Simulation summary

Task: estimate the optB88-vdW result for anticotunnite Li$_{2}$O(010) surface (film 4.6 angstroms in thickness).
Answer: E$_{vac}$ − E$_{CBM}$ 1.70 eV

Task: estimate the rSCAN result for the (001) surface of aluminum phosphide (AlP) (P4$_{2}$/mnm) (film 7.8 angstroms in thickness).
Answer: E$_{vac}$ − E$_{CBM}$ 3.69 eV

Q: What does EV93 give for the (101) surface of gold gallium selenide (AuGaSe$_{2}$) (P4$_{2}$/m) (film 4.4 angstroms in thickness)?
A: The E$_{vac}$ − E$_{CBM}$ is 3.06 eV.

Q: What does r2SCAN+D3(BJ)-ATM give for the (001) surface of barium titanium oxide (BaTiO$_{3}$) (C2/m) (film 12.1 angstroms in thickness)?
A: The E$_{vac}$ − E$_{CBM}$ is 2.52 eV.
As measured, BaTiO3 (phase not stated) has an electron affinity of 3.82 eV (conduction band minimum relative to vacuum).

Task: estimate the HISS result for the (010) surface of Cd2HgS2Te (Imm2) (12.9 Å film).
Answer: E$_{vac}$ − E$_{CBM}$ 4.08 eV

Task: estimate the r2SCAN+D3(BJ)-ATM result for the (010) surface of vanadium titanium oxide (V$_{2}$Ti$_{2}$O$_{7}$) (C2/m) (film 4.3 angstroms in thickness).
Answer: E$_{vac}$ − E$_{CBM}$ 3.84 eV

Task: estimate the hybrid DFT (HSE06) result for RbICl(100) surface (P$\bar{1}$) (film 13.7 angstroms in thickness).
Answer: E$_{vac}$ − E$_{CBM}$ 3.08 eV

Q: What does hybrid DFT (HSE06) give for the (101) surface of La2Zr2O5Te2 (I4/mmm) (4.1 Å film)?
A: The E$_{vac}$ − E$_{CBM}$ is 3.01 eV.

Task: estimate the DFT-LDA result for an atomically thin sheet of ZrTeS$_{4}$ (C2/m) (1-layer).
Answer: E$_{vac}$ − E$_{CBM}$ 5.01 eV

Task: estimate the DFT (r2SCAN) result for the (100) surface of lithium gadolinium oxide (LiGdO$_{2}$) (Pnma) (film 11.3 angstroms in thickness).
Answer: E$_{vac}$ − E$_{CBM}$ 2.18 eV

Task: estimate the DFT-LDA result for an atomically thin sheet of scandium selenide (ScSe$_{2}$) (P$\bar{1}$) (2L).
Answer: E$_{vac}$ − E$_{CBM}$ 4.92 eV

Q: What does DFT (r2SCAN) give for RbGaSbH(11$\bar{2}$0) surface (P3m1) (film 6.5 angstroms in thickness)?
A: The E$_{vac}$ − E$_{CBM}$ is 2.54 eV.

Q: What does PBEsol+D3(BJ) give for a sheet of In7GaSe5S3 (Pm) (2 layers) (remark: doubtful)?
A: The E$_{vac}$ − E$_{CBM}$ is 4.36 eV.

Q: What does DFT (r2SCAN) give for CuHfNS(11$\bar{2}$0) surface (R$\bar{3}$m) (film 7.2 angstroms in thickness)?
A: The E$_{vac}$ − E$_{CBM}$ is 4.19 eV.

Q: What does hybrid DFT (HSE06) give for SrScAgSSe$_{2}$(110) surface (Cmcm) (film 7.7 angstroms in thickness)?
A: The E$_{vac}$ − E$_{CBM}$ is 2.73 eV.

Task: estimate the SOGGA result for wurtzite-stannite Cu$_{2}$CdGeSe$_{4}$(110) surface (film 10.4 angstroms in thickness).
Answer: E$_{vac}$ − E$_{CBM}$ 4.06 eV

Q: What does BEEF-vdW give for vacancy-ordered double perovskite Rb$_{2}$ZrCl$_{6}$(111) surface (Fm$\bar{3}$m) (film 11.7 angstroms in thickness)?
A: The E$_{vac}$ − E$_{CBM}$ is 3.48 eV.

Task: estimate the DFT (PBEsol) result for SrZrPI(11$\bar{2}$0) surface (R3m) (film 8.1 angstroms in thickness).
Answer: E$_{vac}$ − E$_{CBM}$ 2.30 eV

Task: estimate the r2SCAN+D3(BJ) result for a sheet of TaWReS6 (Cm) (2 layers) (remark: doubtful).
Answer: E$_{vac}$ − E$_{CBM}$ 4.52 eV

Q: What does DFT (PBEsol) give for BeZn$_{3}$S$_{2}$Se$_{2}$(11$\bar{2}$0) surface (R3m) (film 5.7 angstroms in thickness)?
A: The E$_{vac}$ − E$_{CBM}$ is 3.88 eV.

Q: What does SCAN+rVV10 give for the (100) surface of molybdenum ruthenium telluride (Mo$_{2}$RuTe$_{4}$) (P$\bar{1}$) (film 13.8 angstroms in thickness)?
A: The E$_{vac}$ − E$_{CBM}$ is 4.40 eV.

Task: estimate the DFT-LDA result for a sheet of SbS2 (C2/m) (4 layers).
Answer: E$_{vac}$ − E$_{CBM}$ 3.97 eV

Task: estimate the DFT (r2SCAN) result for Cd$_{5}$S$_{2}$SeTe$_{2}$(010) surface (Cm) (film 4.3 angstroms in thickness).
Answer: E$_{vac}$ − E$_{CBM}$ 3.49 eV

Task: estimate the hybrid DFT (HSE06) result for the (010) surface of beryllium zinc selenide (BeZnSe$_{2}$) (Pmn2$_{1}$) (film 7.6 angstroms in thickness).
Answer: E$_{vac}$ − E$_{CBM}$ 2.65 eV